r2SCAN gives Cu₁₁Ga₃(100) (Amm2) a surface formation energy of 1.34 J/m^2.
r2SCAN predicts that T′-lanthanum copper oxide has a net magnetization of 0.00 μB per atom.
r2SCAN predicts that the (310) surface of K2Ag4In3 (C2/m) has a work function φ of 2.83 eV.
r2SCAN+rVV10 gives K2NiF4-type MoO₄Sr₂ a largest local moment of 0.84 Bohr magnetons, a net magnetization of 0.00 T, an unsigned degree of spin polarisation at EF of 0.00 % and a ferromagnetic stabilization energy relative to the lowest competing magnetic order of -73 meV per magnetic atom.
HSE06 gives Sr7Pa4WF44 (P1) a calculated Eg (direct) of 2.92 eV.
r2SCAN gives Ga₄S₇Sn(010) (Pc) an ionisation energy of 6.07 eV.
r2SCAN predicts that LaMn₄Si₄Y₃ (P4mm) has a formation energy of -0.65 eV/atom.
r2SCAN gives B₄TaY (Pbam) a volume of 10.9 Å³ per atom.